Computed values

When the O knock-on in InGaZnO₄ (IGZO) (Ga/Zn-ordered layered cell with b shortest and c longest, coordinated by 3 In and 1 Zn, 182-atom cell, 0 K, kick tilted about 3° from [100], 60° off the closest bond direction, missing the In atom 3.9 Å downrange by 0.9 Å) is calculated with r2SCAN molecular dynamics (remark: not checked against measurements; may depend on the k-points and the cell's size), the stored energy of the relaxed damage for a recoil energy of 14.3 eV is 6.14 eV.
When the Te knock-on in Sb₂Te₃ (antimony telluride) (tetradymite, CN = 6 (Sb), 140-atom cell, T = 0 K, r2SCAN+rVV10 cell parameters, knock-on direction ≈3° off [10-10] and 36° off the line to a bonded neighbour, straight path missing the Sb atom 2.6 Å ahead by 1.9 Å) is calculated with r2SCAN molecular dynamics (remark: not checked against measurements), the stored energy of the relaxed damage for a recoil energy of 10.9 eV is 1.12 eV and the stored energy of the relaxed damage for a recoil energy of 11.9 eV is 1.12 eV.
When the In knock-on in InP (indium phosphide) in F-43m (one simulation of a primary knock-on atom with 4 bonds to phosphorus, 0 K cell of 144 atoms, launched with 11.9 eV roughly 3° off [111] and 3° from head-on toward a bonded neighbor, launch line passing 0.1 Å from the phosphorus atom 2.5 Å ahead) is calculated with RPBE on r2SCAN geometries (remark: not checked against measurements), the excess energy of the relaxed damaged cell over the undamaged cell is 6.99 eV.
We ran r2SCAN molecular dynamics on the As knock-on in AlAs (aluminum arsenide) in F-43m (struck atom bonded to 4 Al, 144 atoms per cell, 0 K, momentum transfer along [1 0.08 0.09], 55° off the direction to a bonded atom, Al lying 4.5 Å downrange at a lateral offset of 1.5 Å) (remark: not checked against measurements) and found that its stored energy of the relaxed damage for a recoil energy of 14.3 eV is 7.83 eV.
We ran r2SCAN molecular dynamics on the C knock-on in SiC (silicon carbide) in P6₃mc (4H, one of the inequivalent sites, 4 bonds to Si, 192-atom cell, T = 0 K, recoil ~3° off [0001], 68° off the vector to a bonded neighbor, impact parameter b = 0.2 Å for Si lying 3.1 Å ahead) (remark: not checked against measurements) and found that its stored energy of the relaxed damage for a recoil energy of 97.2 eV is 17.89 eV and its stored energy of the relaxed damage for a recoil energy of 106 eV is 23.83 eV.
We ran r2SCAN molecular dynamics on the Si knock-on in SiO₂ (silica) (α-quartz type, PKA coordinated by 4 O, 180-atom supercell, 0 K, recoil direction [-0.06 -0.94 1 0.29], 48° from the direction to a bonded neighbor, impact parameter 1.2 Å with the O atom 1.1 Å ahead) (remark: not checked against measurements) and found that its stored energy of the relaxed damage for a recoil energy of 35.7 eV is 11.90 eV.